r²SCAN+SOC predicts that triclinic C2H10K4N2OPbSe4 (P-1, #2) has a spin-splitting energy ΔE (VB) of 0.00 meV, a valence-band spin-splitting strength αv of 0.00 eV Å, a spin-orbit-induced spin splitting in the conduction band of 0.00 meV and a conduction-band spin-splitting coefficient α of 0.00 eV Å.